## Na₂ZnSnO₄ (No. 7)
r2SCAN+rVV10 results
density: 4.27 g/cm³
energy above competing phases: 142 meV/atom
cohesive energy: 4.11 eV/atom

## Cd(SH)Br (P63mc)
r2SCAN+rVV10 results
density: 4.34 g/cm³
energy above competing phases: 13 meV/atom
cohesive energy: 2.70 eV/atom

## CaCdSi2P4 (I-4)
DFT-r2SCAN results
density: 3.15 g/cm³
energy above competing phases: 76 meV/atom
cohesive energy: 3.73 eV/atom

## CdZn₂Te₃ (No. 9)
r2SCAN+rVV10 results
density: 5.75 g/cm³
energy above competing phases: 5 meV/atom
cohesive energy: 2.56 eV/atom

## Sc₂SiS (No. 166)
r2SCAN+rVV10 results
density: 3.27 g/cm³
cohesive energy: 5.52 eV/atom
states at Fermi level: 0.245 per eV per atom

## Sr2MnO4 (I4/mmm)
DFT-r2SCAN results
density: 5.47 g/cm³
energy above competing phases: -5 meV/atom
cohesive energy: 5.37 eV/atom

## MoMn₂B₄ (No. 71)
DFT-r2SCAN results
density: 6.92 g/cm³
energy above competing phases: 12 meV/atom
cohesive energy: 5.71 eV/atom
states at Fermi level: 0.32 per eV per atom

## Cs₂CuNbTe₄ (No. 70), nonmagnetic calculation
r2SCAN+rVV10 results
density: 4.99 g/cm³
cohesive energy: 3.63 eV/atom

## La₄NCl₅ (No. 12)
vdW-DF3-opt2 results
density: 4.76 g/cm³
energy above competing phases: 29 meV/atom
states at Fermi level: 0.09 per eV per atom

## SrZnAs₂O₇ (No. 14)
DFT-r2SCAN results
density: 4.55 g/cm³
energy above competing phases: -2 meV/atom
cohesive energy: 4.53 eV/atom

## CoBe₂ (No. 63)
DFT-r2SCAN results
density: 5.16 g/cm³
energy above competing phases: 2 meV/atom
cohesive energy: 4.33 eV/atom
states at Fermi level: 0.30 per eV per atom

## TlCa₄O₅ (No. 87)
r2SCAN+rVV10 results
density: 5.22 g/cm³
energy above competing phases: 47 meV/atom
cohesive energy: 5.29 eV/atom
states at Fermi level: 0.08 per eV per atom

## Sn₂SeS (No. 26)
r2SCAN+rVV10 results
density: 5.57 g/cm³
energy above competing phases: 5 meV/atom
cohesive energy: 3.67 eV/atom

## Bi₂O₂(BO₃) (No. 36)
DFT-r2SCAN results
density: 8.25 g/cm³
energy above competing phases: 77 meV/atom
cohesive energy: 4.70 eV/atom
states at Fermi level: 0.28 per eV per atom

## La₂ReO₅ (No. 87)
DFT-r2SCAN results
density: 7.49 g/cm³
energy above competing phases: -48 meV/atom
cohesive energy: 6.77 eV/atom

## LiCoMnO₄ (No. 91)
DFT-r2SCAN results
density: 4.76 g/cm³
energy above competing phases: -39 meV/atom
cohesive energy: 4.91 eV/atom

## Ag₃Mg₂SbO₆ (No. 167)
DFT-r2SCAN results
density: 6.32 g/cm³
energy above competing phases: -57 meV/atom
cohesive energy: 4.25 eV/atom

## GaSnS₃ (No. 162)
r2SCAN+rVV10 results
density: 4.20 g/cm³
energy above competing phases: 278 meV/atom
cohesive energy: 3.55 eV/atom

## L10 PdAu
DFT-r2SCAN results
density: 15.59 g/cm³
energy above competing phases: 16 meV/atom
cohesive energy: 3.86 eV/atom
states at Fermi level: 0.48 per eV per atom

## Y₆MoO₁₂ (No. 148)
r2SCAN+rVV10 results
density: 5.37 g/cm³
energy above competing phases: -6 meV/atom
cohesive energy: 7.08 eV/atom

## defect chalcopyrite ZnIn₂Se₄
r2SCAN+rVV10 results
density: 5.41 g/cm³
energy above competing phases: -19 meV/atom
cohesive energy: 3.28 eV/atom
experiment: density = 5.36 g/cm³ (direct experimental density, not x-ray)

## wurtzite ZnSe (No. 186)
DFT-r2SCAN results
density: 5.27 g/cm³
energy above competing phases: -523 meV/atom
cohesive energy: 2.85 eV/atom
experiment: density = 5.26 g/cm³ (wurtzite, 300 K); ZnSe (F-43m): cohesive energy = 2.58 eV per atom (bulk 3D crystal)

## CsHg2Tl9 (I41/amd)
DFT-r2SCAN results
density: 10.22 g/cm³
energy above competing phases: 19 meV/atom
cohesive energy: 1.76 eV/atom
states at Fermi level: 0.55 per eV per atom

## KBiCu2S3 (P-1)
DFT-r2SCAN results
density: 4.99 g/cm³
energy above competing phases: 35 meV/atom
cohesive energy: 3.42 eV/atom